{"compound": "unsupported (101) thin film of I41/amd anatase TiO2 with a thickness of 6 metal-atom layers", "system": "(2×1) slab cell, clean, 2 Nd-for-Ti substitution and 1 V_O per 39 Å² surface unit cell, dopants at the slab centre", "method": "r2SCAN+rVV10", "remark": "not checked against measurements", "average ECN of Nd": 6.4, "average nearest-neighbor bond length of Nd [angstrom]": 2.451, "average net Bader charge per Nd atom [e]": 2.24, "smallest neodymium–neodymium spacing [angstrom]": 3.76, "shortest Nd–vacancy distance d(Nd–V_O) [angstrom]": 2.24, "mean Δ(bond vector) far from dopants [angstrom]": 0.05}